{"compound": "trigonal Ti2O (0001)/trigonal Ge2Sb2Te5 (0001) interface", "method": "r2SCAN+rVV10 with HSE06 band edges", "remark": "this method failed a lab check: a barrier's change between two metals on one substrate", "Schottky barrier Φn [eV]": -0.13, "Schottky barrier Φp [eV]": 0.47}
{"compound": "orthorhombic FeAl3Si2 (001)/rhombohedral NiCl2 (0001) interface", "method": "r2SCAN+rVV10 with HSE06 band edges", "remark": "this method failed a lab check: a barrier's change between two metals on one substrate", "Schottky barrier Φn [eV]": 1.18, "Schottky barrier Φp [eV]": 3.05}